Sr2ZnNpS5 [Cmc21] / HSE06 / calculated band-gap energy 2.35 eV
Nd2MgPtO6 [P2_1/c] / r²SCAN (remark: 4f levels left out) / calculated band-gap energy 2.60 eV
Na2Pb3PuSe6 [C2/m] / HSE06 / calculated band-gap energy 0.82 eV
PbSn2Se3 [P-3m1] / HSE06 / calculated band-gap energy 0.00 eV
Li4SeO5 [C2/c] / GW (G₀W₀@r2SCAN) / calculated band-gap energy 6.28 eV
Ba2MgZnAs4 [I-4m2] / HSE06 / calculated band-gap energy 0.00 eV
La6SeS5 [C2/m] / HSE06 / calculated band-gap energy 0.00 eV
Gd2W3O12 [Pbcn] / HSE06 / calculated band-gap energy 6.19 eV
Ba3In2Se6 [C2/c] / HSE06 / calculated band-gap energy 2.79 eV
GaMo3Te3 [P6_3/m] / HSE06 / calculated band-gap energy 0.00 eV
BaZn2F6 [C2/m] / HSE06 / calculated band-gap energy 6.92 eV
Cs4KBr5 [I4/mmm] / HSE06 / calculated band-gap energy 5.46 eV
Ce2NiCrS5 [Cmc2_1] / HSE06 / calculated band-gap energy 0.00 eV
Ba2MgFe2B2P4O18 [P1] / HSE06 / calculated band-gap energy 3.64 eV
Cs3Mn2Br7 [I4/mmm] / HSE06 / calculated band-gap energy 4.41 eV
Ba2AmSbO6 [R-3] / r²SCAN / calculated band-gap energy 0.28 eV